Calculated properties

pristine am-InGaZnO4 surface, surface Ga atom (bonded to 4 O, and to N of the adsorbate; 1.9 Å below the adsorbate-free surface's top heavy atom) beside intact adsorbed SiH(NMe2)3, surface coverage 0.86 nm⁻² by r2SCAN ΔSCF on r2SCAN+rVV10 geometries (remark: its lab check passed, but had no case like this; one small patch, and a learned potential made the glass; at best metastable, as a reacted form is lower; a bond of the surface opens) -> XPS chemical shift of Ga 2p3/2 from the substrate component -0.06 eV, Ga 2p3/2 CLS in the initial-state approximation, relative to the substrate peak -0.15 eV, final-state contribution to the Ga 2p3/2 core-level shift relative to the substrate peak 0.09 eV